DFT results

We ran DFT (LDA) on ordered Si0.5Sn0.5 [#186] and found that its Voigt–Reuss–Hill shear modulus is 43.39 GPa, its E_VRH is 106.9 GPa, its elastic modulus C11 is 131.2 GPa, its elastic modulus C12 is 39.27 GPa and its elastic modulus C13 is 26.38 GPa.